With r2SCAN, we obtain for Ta3Mo4 (space group I4/mmm) a magnetic moment per atom of 0.0 μB per atom.

With r2SCAN, we obtain for Ca₃V₂O₈ (calcium orthovanadate) (space group C2/m, no. 12) a magnetic moment per atom of 0.0 μB per atom.

With r2SCAN, we obtain for Sc₂SiAs (space group Cmcm, no. 63) a magnetic moment per atom of 0.0 μB per atom.

With r2SCAN+rVV10, we obtain for Mg₂SrN₂ (space group P3̄m1, no. 164) a magnetic moment per atom of 0.0 μB per atom.

With r2SCAN+D4, we obtain for As₂Te (space group P3̄m1, no. 164) a magnetic moment per atom of 0.0 μB per atom.

Calculations on 2H-LiNbSe2 (space group P63/mmc) with r2SCAN yield a magnetic moment per atom of 0.0 μB per atom.

Calculations on L21 GaCu₂Sc with r2SCAN yield a magnetic moment per atom of 0.0 μB per atom.

Calculations on La₈Ge₅Bi (space group I4̄, no. 82) with PBEsol yield a magnetic moment per atom of 0.0 μB per atom.

With r2SCANh, we obtain for PtCuAsS₂ (space group Cmc2₁, no. 36) a magnetic moment per atom of 0.0 μB per atom.

Calculations on Cu₃RuSc₄ (space group Im3̄m, no. 229) with r2SCAN yield a magnetic moment per atom of 0.0 μB per atom.

Calculations on Sn₂Zr₃ (space group P4/mbm, no. 127) with r2SCAN yield a magnetic moment per atom of 0.0 μB per atom.

Calculations on beta-gallium(III) selenide (space group Cc, no. 9) with r2SCAN+rVV10 yield a magnetic moment per atom of 0.0 μB per atom.